Calculated properties

With ωB97M-V//ωB97X-D3(BJ), we obtain for gaseous Ca(allyl) (name: (allyl)calcium) a proportion of Ca 4s character in the vertically ionised molecular orbital of 88 %, a hole-orbital weight outside the occupied free-atom shells (vertical ionization) of 7 % and an rms radius of the orbital vacated by ionization without geometry relaxation of 2.3 angstrom.
Calculations on a C_Si center in Si-I (neutral, 1e20 defects/cm³) with PBEsol (partly with r2SCAN force constants) + T-matrix and Boltzmann transport (remark: the same calculation in r2SCAN missed its lab check) yield a ⟨τ_ph-def⁻¹⟩ at 1 THz (mass difference only) of 0.010 ns⁻¹, a ⟨τ_ph-def⁻¹⟩ at 1.5 THz (mass difference only) of 0.054 ns⁻¹, a ⟨τ_ph-def⁻¹⟩ at 2 THz (mass difference only) of 0.18 ns⁻¹, a ⟨τ_ph-def⁻¹⟩ at 3 THz (mass difference only) of 1.8 ns⁻¹, a ⟨τ_ph-def⁻¹⟩ at 4 THz (mass difference only) of 9.4 ns⁻¹ and a ⟨τ_ph-def⁻¹⟩ at 6 THz (mass difference only) of 30 ns⁻¹.
Calculations on B2 AlNi (r2SCAN structure) with LAK yield an average Fermi velocity of 7.58 ×10⁵ m/s.
Calculations on an isolated pair of neutral Cl and Rb atoms (lowest electronic state found, classical scattering by the repulsive part of the potential, by centre-of-mass energy) with scalar-relativistic ωB97M-V (remark: not checked against measurements) yield a σ_m at 100 eV of 4.25 Å², a σ_m at 300 eV of 2.46 Å², a σ_m at 1000 eV of 1.16 Å² and a σ_m at 3000 eV of 0.553 Å².
With LDA, we obtain for wurtzite GaN with Mg on 6.25% of the cation sites and Mo on 2.08% of the cation sites (stress-free, one quasi-random Ga44Mg3MoN48 cell) (remark: not checked against measurements) a thickness-extensional coupling factor squared, k_t² of 2.1 %.
With HSE06 ΔSCF on r2SCAN+rVV10 geometries, we obtain for an N atom (bonded to 2 N, and to Hf of the surface) of intact adsorbed benzotriazole on hydroxylated (-111) surface of monoclinic HfO2 with 2.3 terminal and 2.3 bridging OH groups per nm² (coverage 0.76 per nm²) (remark: not checked against measurements) a core-level N 1s binding-energy shift (relative to N bonded to 2 N in gaseous benzotriazole) of -0.11 eV.
Calculations on a 3-atom Pd cluster on bare NiSi(010), in the setting Pnma, whose b is the shortest axis (lowest form found, including any reaction with the surface) with RPBE (remark: the same calculation in r2SCAN+rVV10 missed its lab check; may include a change of the surface itself; it reacts with the surface, and a lower structure may well be missing; the thin slab distorts; the surface is metastable, as it has a lower form) yield a cluster binding energy per atom vs. separated adatoms on the surface (positive = bound) of 0.09 eV and a mean adsorption energy per atom relative to free atoms (positive = exothermic) of 4.12 eV.
With HISS, we obtain for a threefold-coordinated Ge atom with one dangling bond and three Ge neighbours, near the interface between GeO2 and Ge(111) (1.0 Å into the Ge from interface 1) (remark: one site in one model; the same calculation in HSE06 failed its lab check on Si and SiC) a spacing of the (q/q−1) and (q+1/q) charge transition levels, U_eff = ε(q/q−1) − ε(q+1/q), at q = 0 of 0.53 eV.
Calculations on the gas-phase dissociation GaMe2(hfac) → GaMe2 + hfac (hfac: hexafluoroacetylacetonato) with r2SCAN-D4//ωB97X-D3(BJ) (remark: not checked against measurements) yield a dissociation energy at 0 K of 4.85 eV.
With r2SCAN, we obtain for an In atom (neighbours O at 2.06, 2.09, 2.18, 2.20 and 2.23 Å; nearest metal Zn at 2.95 Å; 6.76 Å from the defect) at an O vacancy holding one H (charge 0; as H on metal; the missing O was bonded to 1 In, 1 Ga and 1 Zn; nearest metals In at 1.7 Å, Zn at 2.2 Å, Zn at 3.2 Å, In at 3.4 Å and Ga at 3.4 Å) in amorphous InGaZnO4 of low density (4.75 g/cm³) (remark: not checked against measurements; a learned potential made the glass; this method's Ga and In couplings were 30 to 70% too small in two measured radicals; the isotropic part lacks core polarization; this form is never the stable one in HSE06) an a_iso(¹¹⁵In) of 33.8 MHz, a principal ¹¹⁵In hyperfine coupling constant of least magnitude of 33.6 MHz, an A_mid(¹¹⁵In) (hyperfine principal value of intermediate magnitude) of 33.6 MHz and a principal hyperfine parameter A_ii of ¹¹⁵In (largest in magnitude) of 34.0 MHz.
With LAK on r2SCAN geometries, we obtain for In-doped Si3Ge (P-4m2, 1.04% of Si sites substituted, 3.8×10²⁰ cm⁻³) (ordered alloy, periodic array of neutral dopants, site beside 2 Si and 2 Ge, at the undoped r2SCAN lattice, site symmetry mm2, no spin-orbit coupling) (remark: not checked against measurements; another form is close in energy, and other methods may prefer it) an E_VBM − E_F of the pure host at equal hole concentration with a homogeneous compensating background charge of 0.182 eV.
Calculations on the reactant complex of the gas-phase abstraction CuI + CH3 → Cu + CH3I (doublet) with PBE0-D3(BJ)//ωB97X-D3(BJ) (remark: not checked against measurements) yield a H(298 K) − ΣH(free reactants, 298 K) of -114.0 kJ mol⁻¹.
Calculations on a two-atom system of uncharged V and Rh in free space (lowest electronic state found, relative to the separate atoms) with scalar-relativistic Hartree-Fock (remark: not checked against measurements) yield an E_int at R = 1.2 Å of 41.00 eV, an E_int at R = 1.3 Å of 25.24 eV, an E_int at R = 1.4 Å of 15.47 eV, an E_int at R = 1.5 Å of 9.796 eV, an E_int at R = 1.6 Å of 6.582 eV and an E_int at R = 1.8 Å of 3.469 eV.
With r2SCAN+rVV10, we obtain for magnesium- and hafnium-codoped wurtzite AlN, with 16.7% and 16.7% of cation sites occupied, respectively ((0001) film at 0% biaxial strain, one quasi-random Al32Mg8Hf8N48 cell) a unit-cell volume per cation site of 22.82 Å^3, a ratio of lattice constants c/a of 1.555, a mean wurtzite internal parameter u of 0.3898 and a (σ_xx + σ_yy)/2 with z along the plane normal, tensile positive of 0.0 GPa.
Calculations on gaseous IrMeF3 (name: trifluoro(methyl)iridium) with CCSD(T)//ωB97X-D3(BJ) (remark: not checked against measurements) yield an anion vertical detachment energy of 4.23 eV.
Calculations on the reaction Si(O)H(g) → SiO(g) + H(g) with PBE0-D3(BJ)//ωB97X-D3(BJ) (remark: not checked against measurements) yield a dissociation energy at 0 K of 1.05 eV.
Calculations on the reaction TaF(OH)(g) + e⁻ → TaF(g) + OH⁻(g) with r2SCAN-D4//ωB97X-D3(BJ) (remark: not checked against measurements; a ground state's spin is unsure) yield a 0 K thermochemical threshold energy of 4.20 eV.
Calculations on AlMe2F adsorbed on α-cristobalite SiO2(101) with 4.9 single silanols per nm² (coverage 0.61 per nm², intact) with r2SCAN+rVV10 yield a min. d(Al–O), adsorbate Al to surface O of 1.95 angstrom, a smallest H-acceptor separation among surface-donated O-H···F hydrogen bonds of 1.68 angstrom, a largest Al-F bond length change, adsorbed minus free molecule of 0.079 angstrom and a largest Al-C bond length change, adsorbed minus free molecule of 0.010 angstrom.
With r2SCAN+rVV10 on rescaled rev-vdW-DF2 geometries, we obtain for one As atom replacing one Si atom 0.5 Å under the Si-terminated (112) face of MoSi2 in its tetragonal form (remark: the same calculation in rev-vdW-DF2 missed its lab check on pure metals) a substitution energy E_sub with AsH3 gas minus 3/2 H2 as the As reservoir and solid Si as the Si reservoir of -0.96 eV and a ΔE_seg (this site minus the equivalent site at 4.4 Å depth) of -1.00 eV.
Calculations on AlH2(N(CH3)2) adsorbed on Al/Ir-terminated IrAl(110) with detailed balance with unit sticking on rev-vdW-DF2 (remark: this method missed its lab check on binding energies; a bond is so stretched that an adsorbate may be little more than its pieces) yield a log10(k_des/s⁻¹) at 200 °C of -21.4, a log10(k_des/s⁻¹) at 300 °C of -14.8 and a log10(k_des/s⁻¹) at 400 °C of -10.2.
With rev-vdW-DF2, we obtain for an ordered monolayer of the thiol C6H6S (R-SH → RS* + H*, R = phenyl, H* on a surface anion) on bare α-Al2O3(0001) (3.41 molecules per nm², 2 per cell) (remark: this kind of calculation missed its lab check; such tilts were far too large) an average tail tilt angle from the surface normal of 62.5 deg.
With HSE06-D3(BJ)//r2SCAN+rVV10, we obtain for the reaction O-H* + HfCl4 → O-HfCl3* + HCl at a full inhibitor layer of trimethoxy(propyl)silane (bound by Si(nPr)(OMe)3 + H* → SiC5H13O2* + CH4O; 2.0 per nm²) on amorphous TiO2 with 4.1 OH per nm² (1.46 nm² cell) (remark: not checked against measurements; from a constrained structure, not a true saddle; one patch of a glass that a learned potential made; the top may be a constrained point on the way into the layer) an apparent activation energy relative to the separated reactants of -0.64 eV and a shift of the transition-state energy by the inhibitor, inhibited less uninhibited surface, each at its best site of 1.03 eV.
Calculations on H at an interstitial site in amorphous In-Ga oxide (In:Ga = 2:1 at. ratio) (mean over 7 sites with 1 In + 2 Ga around the hydroxyl's O, Fermi level at the conduction band minimum, against ½H2) with HSE06 (remark: a learned potential made the glass; not checked against measurements) yield an energy required to form the defect in charge state +1 of -0.81 eV.
With rev-vdW-DF2, we obtain for OSiO adsorbed on Si-terminated tetragonal WSi2(112) (remark: the surface itself rearranges) a Bader net charge Q_ads of -1.38 e, a Δφ on adsorption at 1.24 nm² per adsorbate of 0.20 eV and an ω_max of the adsorbate (harmonic) of 890 1/cm.
Calculations on a near-interfacial (V_O + H) defect in the a-Al2O3/bixbyite In2O3(001) heterostructure (1.2 Å into the amorphous Al2O3 from interface 1) with HSE06 (remark: one site in one model; a lower structure may be missing; the passivant doesn't stay bonded at the defect; binding against interstitial H probably comes from the glass's unlike sites, not an attraction; includes a wider rearrangement of the stack; its depth differs with its charge; not checked against measurements) yield a binding energy (positive if bound) relative to interstitial H 4.9 Å into the amorphous Al2O3 (Fermi level at mid-gap of bixbyite In2O3) of 0.59 eV.
Calculations on C2H2* → 2 CH* on Al-terminated Al3Ti(110) with r2SCAN+rVV10//rev-vdW-DF2 (remark: not checked against measurements) yield a Δ_rE for separately adsorbed species of 0.13 eV.
Calculations on 1L-PtS2 on polar 1L-CuInP2S6 (√3×√3 on 1×1 cells, rotated by 30°, the polar layer strained to fit) with r2SCAN+rVV10 (remark: not checked against measurements) yield an equibiaxial strain in the CuInP2S6 layer of 0.38 %, a magnitude of the electrostatic potential step across a lone CuInP2S6 layer on this lattice of 0.486 V and an equibiaxial strain in the PtS2 layer of 0.00 %.
Calculations on a Zn atom (bonded to 3 O; to 4 O without the defect; 1.76 Å from the defect) at an O vacancy (charge +2; the missing O was bonded to 1 In and 3 Zn; nearest metals Zn at 1.8 Å, Zn at 2.7 Å, In at 3.1 Å, Zn at 3.5 Å and Ga at 3.6 Å) in amorphous In-Ga-Zn-O (In:Ga:Zn = 2:1:2) with LAK on r2SCAN geometries (remark: such values missed their lab check; a learned potential made the glass; includes a lasting rearrangement of the glass) yield a ⁶⁷Zn quadrupolar coupling constant C_Q of 32.2 MHz.
With ωB97M-V/SMD//B3LYP-D4, we obtain for the first transition state in the aqueous oxidation of the Si-Si bond of SiH-Si under the dimer of a nine-atom cage cut from Si(100) and capped with H (a cluster model of silicon) by H2O2 (3 further explicit waters, etchant at 1 mol/L, multistep oxidation; at this point: Si-O forms and 2 H transfers) a Wiberg index of the scissile Si–Si bond to the leaving group of 0.92, a partial charge on the central Si from IAO population analysis of -0.01 e and an IAO atomic charge on the departing Si atom of 0.48 e.
With ωB97M-V/SMD//B3LYP-D4, we obtain for the third transition state in the aqueous cleavage of the Si-O bond of Si(CH3)(OH)2-OSiH3 (a cluster model of a low-k organosilicate) by HF with acetic acid (3 further explicit waters, etchant at 1 mol/L, its parts already together, associative path; at this point: Si-O breaks and 2 H transfers) a WBI(Si–O_leaving) of 0.35, a partial charge on the central Si from IAO population analysis of 1.85 e and an IAO atomic charge on the departing O atom of -0.86 e.
With r2SCAN, we obtain for m-phase ZrO2 (space group P21/c) with 12.5% Ce on the cation sublattice in a clustered, adjacent-site configuration (stress-free, Zr28Ce4O64 cell) (remark: not checked against measurements) an energy above the polar orthorhombic phase (Pca2_1) of -24.6 meV per formula unit.
With PBE0-D3(BJ)//ωB97X-D3(BJ), we obtain for gas-phase dissociative attachment (e + InBr3(CO) → CO + InBr3⁻) (remark: not checked against measurements) a 0 K thermochemical threshold energy of -2.14 eV.